Simulation summary

Within DFT-r2SCAN, the (010) surface of LaDyTi2O5S2 (Cmmm) is found to have a surface energy of 0.30 J/m2.
A (10-11) slab of MoGeSi (P3_212) was studied in DFT-r2SCAN (remark: may be polar), where its surface energy equals 1.71 J/m2.
Within DFT-r2SCAN, a (301) slab of PtMnO4 (I4_1md) (remark: may be polar) is found to have a surface energy of 1.67 J/m2.
Within DFT-r2SCAN, the (201) surface of Zr3TaC4 (Cmmm) is found to have a surface energy of 1.62 J/m2.
A (110) slab of InMg2SbN4 (I-42m) was studied in DFT-r2SCAN (remark: may be polar), where its surface energy equals 1.96 J/m2.
A (110) slab of tetragonal SiS2 (I-42d) was studied in DFT-r2SCAN, where its surface energy equals 0.67 J/m2.
Within DFT-r2SCAN, a (010) slab of Zn2IBr5 (C2) is found to have a surface energy of 0.17 J/m2.
Within r2SCAN+rVV10, a (110) slab of AlZn2AgSe4 (I-4) is found to have a surface energy of 0.74 J/m2.
Within r2SCAN+rVV10, a (123) slab of ZnAg2GeTe4 (I-4) (remark: may be polar) is found to have a surface energy of 0.49 J/m2.
Within DFT-r2SCAN, a (010) slab of AlSi3C3N (Pmm2) (remark: may be polar) is found to have a surface energy of 2.56 J/m2.
Within DFT-PBEsol, the (211) surface of Ca2InGa (Fm-3m) is found to have a surface energy of 0.83 J/m2.
Within DFT-r2SCAN, a (110) slab of CaSiN2 (Pna2_1) (remark: may be polar) is found to have a surface energy of 1.68 J/m2.
A (103) slab of chalcopyrite MgSiAs2 was studied in DFT-r2SCAN, where its surface energy equals 0.86 J/m2.
Within DFT-r2SCAN, a (001) slab of Bi2Zn2Cs (I4/mmm) is found to have a surface energy of 0.24 J/m2.
The (001) surface of NiPtP4 (P21/c) (no spin) was studied in DFT-r2SCAN, where its surface energy equals 1.36 J/m2.
A (11-20) slab of FeCrO4H2 (R3m) was studied in r2SCAN+rVV10, where its surface energy equals 1.52 J/m2.
The (101) surface of XeF2 (I4/mmm) was studied in r2SCAN+rVV10, where its surface energy equals 0.17 J/m2.
A (110) slab of HgBa2O4 (I4/mmm) was studied in DFT-r2SCAN, where its surface energy equals 0.45 J/m2.
A (021) slab of W2TaB (Cmcm) was studied in DFT-r2SCAN, where its surface energy equals 3.34 J/m2.
Within DFT-r2SCAN, a (118) slab of Mo2W3Mg5Sr10O30 (I4/m) is found to have a surface energy of 1.32 J/m2.
A (112) slab of Sc6NiN4 (I4/mmm) (non-spin-polarized) was studied in DFT-r2SCAN, where its surface energy equals 1.40 J/m2.
A (10-1) slab of InK5Se4 (P2_1/c) was studied in r2SCAN+rVV10, where its surface energy equals 0.31 J/m2.
Within DFT-r2SCAN, a (116) slab of Al2FeN3 (I-4m2) is found to have a surface energy of 2.28 J/m2.
The (01-18) surface of VCr2MnAl (R3m) was studied in DFT-r2SCAN (remark: may be polar), where its surface energy equals 2.47 J/m2.